| Formula | Space group | System | Functional | Remark | Result |
|---|---|---|---|---|---|
| rhombohedral HgGa4As4S | No. 160 | - | DFT-r2SCAN | - | directional harmonic mean hole mass ⟨1/mh*⟩⁻¹ 0.112 mₑ |
| rhombohedral Mg3Ga2O6 | No. 160 | - | r2SCAN+rVV10 | doubtful | directional harmonic mean hole mass ⟨1/mh*⟩⁻¹ 2.596 mₑ |
| tetragonal ordered LiBr0.5I0.5 | No. 123 | - | DFT (LDA) | doubtful | directional harmonic mean hole mass ⟨1/mh*⟩⁻¹ 0.767 mₑ |
| monoclinic Zn2Sn2As3P | No. 5 | - | N12 | doubtful: the gap is so narrow that the bands may be inverted | directional harmonic mean hole mass ⟨1/mh*⟩⁻¹ 0.068 mₑ |
| orthorhombic S | No. 63 | - | r2SCAN+D3(BJ) | - | directional harmonic mean hole mass ⟨1/mh*⟩⁻¹ 0.704 mₑ |
| monoclinic MgCd3SeTe3 | No. 8 | - | DFT-PBEsol | - | directional harmonic mean hole mass ⟨1/mh*⟩⁻¹ 0.239 mₑ; G_Hill 13.18 GPa; VRH Young's modulus 35.77 GPa; VRH Poisson's ratio 0.357; polycrystalline longitudinal sound velocity 3.346 km/s |
| monoclinic GeSi5 | No. 13 | - | BEEF-vdW | - | directional harmonic mean hole mass ⟨1/mh*⟩⁻¹ 0.205 mₑ |
| tetragonal AgPbSeF | No. 129 | -2% equibiaxial strain in (001) | DFT-r2SCAN | - | directional harmonic mean hole mass ⟨1/mh*⟩⁻¹ 0.829 mₑ; total energy per atom referenced to zero strain 4.901 meV per atom; mean in-plane stress (negative in compression) -1.896 GPa |
| monoclinic InGa5Al2As8 | No. 5 | at 3 GPa | DFT-PBEsol | - | directional harmonic mean hole mass ⟨1/mh*⟩⁻¹ 0.136 mₑ |
| Ge3Bi2Te6 | R-3m | +1.8% shear strain between [1-100] and [0001] | r2SCAN+rVV10 | doubtful | directional harmonic mean hole mass ⟨1/mh*⟩⁻¹ 0.113 mₑ |
| α-NiMoO4 | - | +0.8% equibiaxial strain in (100) | r2SCAN+rVV10 | doubtful | directional harmonic mean hole mass ⟨1/mh*⟩⁻¹ 3.910 mₑ |
| BeLi2F4 | I-42m | - | DFT-r2SCAN | - | directional harmonic mean hole mass ⟨1/mh*⟩⁻¹ 2.039 mₑ |
| orthorhombic CO | No. 62 | at 0.5 GPa | mBJ | doubtful | directional harmonic mean hole mass ⟨1/mh*⟩⁻¹ 7.833 mₑ |
| trigonal Ca2Zn4S5Te | No. 143 | - | DFT-PBEsol | - | directional harmonic mean hole mass ⟨1/mh*⟩⁻¹ 0.586 mₑ |
| triclinic C10H10Br2N2 | No. 2 | at 2 GPa | DFT (LDA) | - | directional harmonic mean hole mass ⟨1/mh*⟩⁻¹ 2.433 mₑ |
| Pb2ZrSnO6 | Pmm2 | - | TASK | - | directional harmonic mean hole mass ⟨1/mh*⟩⁻¹ 1.089 mₑ |
| CsLaPbF6 | P321 | P3 order with 40% unlike pairs | DFT-PBEsol | doubtful | directional harmonic mean hole mass ⟨1/mh*⟩⁻¹ 3.744 mₑ |
| HgZn3SSe3 | Cm | -1.2% biaxial strain in the (001) plane | DFT-PBEsol | - | directional harmonic mean hole mass ⟨1/mh*⟩⁻¹ 0.162 mₑ; total energy per atom referenced to zero strain 1.991 meV per atom; mean in-plane stress (negative in compression) -1.066 GPa |
| Mg2Ge2SbPAs2 | P1 | - | DFT-PBEsol | - | directional harmonic mean hole mass ⟨1/mh*⟩⁻¹ 0.137 mₑ |
| YSbO4 | I41/amd | - | MGGAC | - | directional harmonic mean hole mass ⟨1/mh*⟩⁻¹ 1.823 mₑ |
| cubic Ag4HF3 | No. 221 | - | DFT-r2SCAN | - | directional harmonic mean hole mass ⟨1/mh*⟩⁻¹ 0.641 mₑ |
| rhombohedral PbGe3S2Te2 | No. 166 | - | DFT-PBEsol | doubtful: the gap is so narrow that the bands may be inverted | directional harmonic mean hole mass ⟨1/mh*⟩⁻¹ 0.058 mₑ |
| rhombohedral Rb2CaSe2O8 | No. 166 | -0.75% equibiaxial strain in (0001) | GLLB-SC | - | directional harmonic mean hole mass ⟨1/mh*⟩⁻¹ 5.125 mₑ |
| rhombohedral ScCsSe2 | No. 166 | - | DFT-r2SCAN | - | directional harmonic mean hole mass ⟨1/mh*⟩⁻¹ 0.431 mₑ; G_Hill 25.91 GPa; VRH Young's modulus 64.50 GPa; elastic modulus C11 76.05 GPa; elastic modulus C12 22.27 GPa |
| tetragonal Pb8S3Se4Te | No. 123 | - | DFT-r2SCAN | - | directional harmonic mean hole mass ⟨1/mh*⟩⁻¹ 0.183 mₑ |
| hexagonal Sr4Li4AsPBi2 | No. 187 | - | TASK | - | directional harmonic mean hole mass ⟨1/mh*⟩⁻¹ 0.303 mₑ |
| α-AgSbS2 | No. 15 | +2.4% equibiaxial strain in (100) | DFT-PBEsol | doubtful | directional harmonic mean hole mass ⟨1/mh*⟩⁻¹ 0.822 mₑ |
| orthorhombic Al3N2As | No. 36 | +2.25% equibiaxial strain in (001) | GLLB-SC | - | directional harmonic mean hole mass ⟨1/mh*⟩⁻¹ 1.089 mₑ |
| SnMgSSe | - | nanosheet | WC | - | directional harmonic mean hole mass ⟨1/mh*⟩⁻¹ 1.508 mₑ |
| trigonal Ga3Se2S | No. 156 | -0.75% equibiaxial strain in (0001) | MS2 | - | directional harmonic mean hole mass ⟨1/mh*⟩⁻¹ 0.459 mₑ |
| AlSn2NbO6 | Amm2 | - | DFT-r2SCAN | - | directional harmonic mean hole mass ⟨1/mh*⟩⁻¹ 0.532 mₑ |
| tetragonal RbCl2 | No. 139 | - | DFT-r2SCAN | - | directional harmonic mean hole mass ⟨1/mh*⟩⁻¹ 1.239 mₑ |